Simulation summary

| formula | space group | system | measured | theory | remark | E_form [eV/atom] |
|---|---|---|---|---|---|---|
| ReWS4 | Pm | 2D sheet, 1 layer | - | PBE+D3(BJ) | - | -0.58 |
| ordered TaS0.5Se1.5 | Pm | 2D sheet, 1 layer | - | rev-vdW-DF2 | doubtful: it includes the strain energy of another functional's geometry | -0.85 |
| Ta3Ga2 | P4/mbm | - | - | DFT (PBEsol) | - | -0.30 |
| ordered In0.4Ga0.4Al0.2Sb0.2As0.8 | Cm | - | - | DFT (PBE) | - | -0.27 |
| CrSi | P213 | - | formation enthalpy -15 kcal/mol (298 K) | DFT (PBE) | doubtful: it includes the strain energy of another functional's geometry | -0.27 |
| ordered Hf0.5Ti0.5GeSi | F222 | - | - | r2SCAN meta-GGA | doubtful: it includes the strain energy of another functional's geometry | -0.42 |
| Pb3S2Se | Immm | - | - | PET-MAD-S 1.6 (machine-learned potential) | - | -0.70 |
| tetragonal SrHfO3 | I4/mcm | - | SrHfO3 (Pnma): formation enthalpy -426.26 kcal/mol (298 K) | MACE-MPA-0 (machine-learned potential) | - | -3.55 |
| α-SnS | Pnma | sheet, 1 layer | - | r2SCAN meta-GGA | doubtful: it includes the strain energy of another functional's geometry | -0.41 |
| Ag4WO4 | I4/mmm | - | - | DFT-LDA | - | -0.81 |
| Sn3Ge3N8 | P-6 | - | - | DFT (PBEsol) | doubtful | 0.08 |
| vacancy-ordered double perovskite caesium zirconium chloride | - | - | formation enthalpy -1992 kJ/mol (298 K) | PET-OMat-S (machine-learned potential) | - | -2.21 |